HSE06 ΔSCF on r2SCAN geometries gives a hafnium–oxygen divacancy in HfSiO4 (hafnium(IV) silicate) [I4_1/amd] (charge 0, atom: Hf with 7 O at 1.97 to 2.22 Å, 3.7 Å from the defect) (remark: such values missed their lab check, which had only other elements; the frozen core may make Hf's shifts 10 to 20% too large) a ΔBE(Hf 4f) vs. defect-free bulk of -0.34 eV.